Computed values

AgLiAu6 [#65], +1.5% uniaxial strain along [010] | DFT (PBEsol) | lowest ω_opt(Γ) (< 0 if imaginary): 53.14 cm⁻¹
LiLa2C3O9F [P-6m2] | DFT (PBEsol) | elastic tensor component C33: 180.8 GPa | elastic tensor component C44: 21.07 GPa | Poisson's ratio (Hill): 0.341 | polycrystalline P-wave velocity: 5.788 km/s | aggregate shear-wave velocity VS: 2.847 km/s | Debye temperature derived from elastic moduli: 419.9 K
GaLuAg2Se2Te2 [#5] | PET-MAD-S 1.6 (machine-learned potential) (remark: without LO-TO splitting) | ω_max(Γ): 216 cm⁻¹
NiMg [#123] | DFT (PBEsol) | lowest ω_opt(Γ) (< 0 if imaginary): 274.0 cm⁻¹
Tl2Zn [#140], on the lattice of ZnIn2 | hybrid DFT (HSE06) | D(E) averaged from about 0.2 eV below to about 0.2 eV above EF: 0.358 states/eV per atom
1T-silicon ditelluride, -2% uniaxial strain along [11-20] | rVV10 (remark: without LO-TO splitting) | ω_max(Γ): 265 cm⁻¹
CrHf2N3 [#71], -1.5% biaxial strain in the (001) plane | DFT (r2SCAN) (remark: doubtful: two programs disagree under PBEsol) | elastic strain energy: 8.075 meV atom⁻¹
Cd5ZnSeS3Te2 [Cm], -2% biaxial strain in the (010) plane | DFT (r2SCAN) | calculated band gap: 1.1 eV
HfAgZn4 [P4/mmm] | hybrid DFT (HSE06) | D(E) averaged from about 0.2 eV below to about 0.2 eV above EF: 0.283 states/eV per atom
AlGa4As3N2 [#5], at 12 GPa | hybrid DFT (HSE06) | length of lattice vector a: 11.00 angstrom | lattice constant b: 5.024 angstrom | c-axis length: 7.875 angstrom | D_calc: 5.918 g/cc | mean nearest-neighbor separation: 2.049 angstrom | smallest first-neighbour distance of gallium: 1.936 angstrom
In3Y [#139] | DFT (r2SCAN) | D(E) averaged from about 0.2 eV below to about 0.2 eV above EF: 0.488 states/eV per atom | Fermi-surface average of vF: 8.002 10⁵ m/s | ħω_p (directional average): 5.994 eV | in-plane Drude plasma frequency: 5.783 eV | bare c-axis plasma frequency ωp,c: 6.394 eV | product of resistivity and electron mean free path, averaged over directions: 11.57 10⁻¹⁶ Ω m²
ZrTiSe4 [P2/m], -3% uniaxial strain along [010] | HSE06+D3(BJ) | D(E) averaged from about 0.2 eV below to about 0.2 eV above EF: 0.075 states/eV per atom | elastic strain energy: 8.048 meV atom⁻¹ | uniaxial stress (+ tensile, − compressive): -3.787 GPa
CdCu2SiSeTe3 [#8] | BEEF-vdW (remark: doubtful: the gap is so narrow that the bands may be inverted) | hole effective mass (harmonic mean over directions): 0.126 m0
ZnPbBe2Te4 [#156] | SevenNet-0 (machine-learned potential) | atomic volume: 29 Å³/atom
TaGe2 [I4/mmm], on the lattice of MoGe2 | DFT (r2SCAN) | ρ(300 K): 8 uOhm cm; vs lab value: unstrained TaGe2 (CrSi2 type, P6222): resistivity = 35 μΩ cm (298 K)
MgSrCs2I2Br4 [#139], on the lattice of Cs2CaMgI2Br4 | DFT (r2SCAN) | mean nearest-neighbor separation: 2.965 angstrom | mean distance between the strontium site and the 6 closest atoms: 3.007 angstrom
CrB-type yttrium monosilicide [#63] | vdW-DF3-opt2 | atomic volume: 21 Å³/atom
CdCaSrBa2 [#123] | DFT (PBEsol) | bulk modulus B: 15 GPa
Mo4HfSe10 [#164], on the lattice of HfSn4Se10 | optB86b-vdW | magnetization M: 0.2 μ_B/atom
Ba2BiSb2 [Immm] | DFT (r2SCAN) | lowest ω_opt(Γ) (< 0 if imaginary): 52.07 cm⁻¹
ZnInY4 [#123] | DFT (LDA) | D(E) averaged from about 0.2 eV below to about 0.2 eV above EF: 1.144 states/eV per atom
BiAuCaBa [#216] | PET-OMAD-S (machine-learned potential) | ΔEf: -0.8 eV atom⁻¹
Sn2PbZnTe4 [#10] | DFT (PBEsol) (remark: without LO-TO splitting) | ω_max(Γ): 125 cm⁻¹
Ba4P2FBr [#10] | DFT (PBEsol) | Debye temperature derived from elastic moduli: 182.0 K
zinc blende indium phosphide | DFT (PBEsol) | calculated Eg (direct): 0.569 eV; vs lab value: band gap = 1.34 eV (298 K)
Bi4S3O4 [#38] | DFT (r2SCAN) | D_calc: 8.035 g/cc | mean nearest-neighbor separation: 2.334 angstrom | length of lattice vector a: 8.236 angstrom | lattice constant b: 3.869 angstrom | c-axis length: 12.92 angstrom | mean distance between the S site and its first-shell neighbors: 2.898 angstrom
CdB2C2 [Pnnm] | hybrid DFT (HSE06) (remark: doubtful) | calculated band gap: 0.2 eV
AlLiS2O8 [#12] | DFT (r2SCAN) | atomic volume: 11 Å³/atom
Ge2SnTe4 [#12] | hybrid DFT (HSE06) | ΔEf: -0.1 eV atom⁻¹
Au7Rh [Fm-3m] | DFT (r2SCAN) | EPC constant λ: 0.454 | electron mean free path λ (300 K): 10.09 nm
BaSrAuAs [F-43m] | M06-2X | calculated band gap: 2.7 eV
magnesium germanium nitride [#122] | DFT (PBEsol) | bulk modulus B: 157 GPa